formula	case	method	remark	result
α-cristobalite SiO2(101) with 4.9 single silanols per nm²	reaction O-VOCl2* + H2O → O-VCl2(OH)2* (addition across a double bond; following O-H* + VOCl3 → O-VOCl2* + HCl; the grafted V is bonded to one O of the surface), 1.63 nm² cell	transition-state theory on rev-vdW-DF2//r2SCAN+rVV10	not checked against measurements	log10 of the reaction rate per free site in s⁻¹ from the gas at 1 Torr and 100 °C -4.0; log10 of the reaction rate per free site in s⁻¹ from the gas at 1 Torr and 200 °C -3.1; log10 of the reaction rate per free site in s⁻¹ from the gas at 1 Torr and 300 °C -2.5; log10 of the reaction rate per free site in s⁻¹ from the gas at 1 Torr and 400 °C -2.0; log10(k/s⁻¹) from the adsorbed state at 100 °C -1.7; log10(k/s⁻¹) from the adsorbed state at 200 °C 1.0
pristine (-111) facet of m-HfO2	surface O atom (bonded to 3 Hf, and to Zr of the adsorbate; 0.6 Å below the adsorbate-free surface's top heavy atom) beside the adsorbed product of the step ZrCp(NMe2)3 → Zr(C5H5)(NMe2)2* + NMe2*, 0.76 nm⁻² coverage	HSE06 ΔSCF on r2SCAN+rVV10 geometries	its lab check passed, but had no case like this; the product may have lower forms	O 1s BE (vs. E_vac of the adsorbate-free surface, one-point calibration to experiment) 535.41 eV; E_B(O 1s) − E_B(substrate O 1s) -0.07 eV